{"compound": "B3CaMo", "space_group": "P21/m, No. 11", "method": "the RPA on the volume (on r²SCAN's orbitals)", "volume by the RPA [Å³ per atom]": 11.52}